Simulation summary

| Compound | Space group | Case | Functional | Remark | Result |
|---|---|---|---|---|---|
| amorphous InGaZnO4 of low density (5.24 g/cm³) | - | In atom (bonded to 5 O and 1 H; to 6 O without the defect; 2.29 Å from the defect) at an O vacancy holding two H (charge +2; as one H on metal and a hydroxyl; the missing O was bonded to 2 In and 1 Ga; nearest metals Ga at 1.8 Å, In at 2.3 Å, In at 2.4 Å, Ga at 3.2 Å and In at 3.4 Å) | r²SCAN | such values missed their lab check, which had only other elements; a learned potential made the glass | ¹¹⁵In NQCC (C_Q) -149 MHz; quadrupolar asymmetry parameter η_Q 0.38 |
| α-quartz silicon dioxide | P3₂21 | technetium substituting for silicon, spin-1/2 center with charge +2 and roughly C2 symmetry | PBEsol on HSE06 geometries | - | combined contribution of all oxygen atoms to the net spin magnetisation 0.37 electrons; combined contribution of all silicon atoms to the net spin magnetisation 0.02 electrons; combined contribution of all technetium atoms to the net spin magnetisation 0.61 electrons |
| gaseous MoOBr3 | - | name: tribromooxomolybdenum | r2SCAN-D4//ωB97X-D3(BJ) | not checked against measurements | first vertical ionization energy 8.29 eV; adiabatic ionization energy (AIE) 8.11 eV; vertical first electron affinity 2.45 eV; AEA 2.92 eV; E(neutral) − E(anion) at the anion's equilibrium geometry 3.18 eV |
| gas-phase reaction Zn(OEt)2 → ZnH(OEt) + MeCHO | - | - | PBE0-D3(BJ) | not checked against measurements | one-step enthalpy of the transition state relative to the reactants at 298 K 139.9 kJ/mol; ΔS‡ (298 K, 1 bar), one step -8 J/(mol K) |
| surface step MoO₂Br₂* + Zn* → MoO₂Br* + ZnBr* on the (110) face of molybdenum | - | - | rev-vdW-DF2 | this method missed its lab check; only an estimate, as no saddle converged | E_a relative to separately adsorbed reactants 1.38 eV |
| α-aluminum oxide | R3̄c | hydrogen substituting for oxygen, charge state -1, off-site H (interstitial–vacancy-like), free-carrier scattering neglected, defect concentration 1×10²⁰ cm⁻³, directionally averaged | r2SCAN + T-matrix and Boltzmann transport | this method missed its lab check on dopants that give free carriers; the defect's scattering is probably a little low | lattice thermal conductivity (LTC) at T = 200 K 49.0 W/mK; lattice thermal conductivity (LTC) at T = 400 K 22.2 W/mK; lattice thermal conductivity (LTC) at T = 600 K 15.1 W/mK |
| bare W(110) surface | - | reaction SiH3(NiPr2) → SiH2(NiPr2)* + H* (SiH3(NiPr2) = (diisopropylamino)silane) at a full inhibitor layer of butanethiol (bound by BuSH → C4H9* + S* + ½ H2; 2.7 per nm²), 1.48 nm² supercell | r2SCAN+rVV10 | the inhibitors move aside, over an unknown barrier | q_B(reacting Si, TS) from Bader charge analysis 1.51 e; q_B(reacting H, TS) from Bader charge analysis -0.40 e |
| gaseous Al(SiH3)3 | - | name: tris(silyl)aluminium | CCSD(T)//ωB97X-D3(BJ) | not checked against measurements | first vertical ionization energy 9.23 eV; adiabatic ionization energy (AIE) 8.38 eV; vertical first electron affinity 1.20 eV; AEA 1.51 eV; E(neutral) − E(anion) at the anion's equilibrium geometry 2.11 eV |
| biaxially strained (+3.0%) clean Si(001)-(2×1) | - | reaction SiH4(g) → SiH3* + H* (dissociative adsorption) at the two atoms of one dimer (bare Si and bare Si), 2.51 nm² surface cell | transition-state theory on rev-vdW-DF2//r2SCAN+rVV10 | r2SCAN+rVV10 missed its lab check on barriers | log₁₀ of the rate of crossing the barrier from the gas, per free site, in s⁻¹, at p = 1 Torr and T = 400 °C 3.3; log₁₀ of the rate of crossing the barrier from the gas, per free site, in s⁻¹, at p = 1 Torr and T = 600 °C 3.2; log₁₀ of the rate of crossing the barrier from the gas, per free site, in s⁻¹, at p = 1 Torr and T = 800 °C 3.2; log₁₀ of the rate of crossing the barrier from the gas, per free site, in s⁻¹, at p = 1 Torr and T = 1000 °C 3.3; log k (base 10, s⁻¹) referenced to the adsorbed state, T = 400 °C 10.4; log k (base 10, s⁻¹) referenced to the adsorbed state, T = 600 °C 10.8 |
| ZrCp(NMe2)3 adsorbed on bare MgO(100) | - | not dissociated, surface concentration 0.71E14 cm-2 | RPBE-D3//r2SCAN+rVV10 | not checked against measurements; a bond of the surface opens | E_ad (negative values indicate attraction to the surface) -1.63 eV |
| surface reaction COH* → CO* + H* on the Si-terminated PtSi(011) surface (axes b < a < c) | - | - | harmonic transition-state theory on rev-vdW-DF2 | this method missed its lab check on barriers; the surface itself rearranges | log10 of the forward rate constant in s⁻¹ at 200 °C 8.8; log10 of the forward rate constant in s⁻¹ at 300 °C 9.5; log10 of the forward rate constant in s⁻¹ at 400 °C 10.0; base-10 logarithm of the per-site reverse rate constant in s⁻¹ at 300 °C and unit coverages -2.1 |
| amorphous TiO2 with 4.1 OH per nm² | - | reaction Ru(EtCp)2 → Ru(EtCp)* + EtCp* (Ru(EtCp)2 = bis(ethylcyclopentadienyl)ruthenium), 1.46 nm² cell | optB88-vdW//r2SCAN+rVV10 | r2SCAN+rVV10 missed its lab check on barriers; a higher saddle may lie on the way; one patch of a glass that a learned potential made; the saddle covers only part of the step; the saddle may be that of another motion | reaction barrier from the adsorbed state 3.03 eV; apparent barrier (transition state vs. separated reactants) 1.59 eV |